compound & space group & theory & result \\
\hline
tetragonal Ba1 Ca2 Pt1 Y1 & P4/mmm & r2SCAN meta-GGA & magnetic moment 0.0 μB per atom \\
monoclinic Nb1 O8 P2 Sn1 & C2/m & r2SCAN meta-GGA & energy above hull 83 meV/atom; cohesive energy 5.56 eV/atom; density 4.06 g/cm³; formation energy with spin-orbit coupling -2.296 eV/atom \\